DFT results

r2SCAN+rVV10 gives the band of the antisymmetric deformation of CH3 bonded to Al and Hf (the lower in wavenumber of 2 such; one mode per cell) at the reacting site after the step O-H* + AlMe3 → O-AlMe2* + CH4 on hydroxylated m-HfO2(-111) surface (OH coverage: 2.3 nm⁻² terminal, 2.3 nm⁻² bridging) (A_cell = 1.3 nm²) (remark: such values missed their lab check in r2SCAN+rVV10; the product may have lower forms) a wave number (harmonic) of 1398 cm⁻¹ and a harmonic frequency ω of the deuterated analog (D for H) of 1010 cm⁻¹.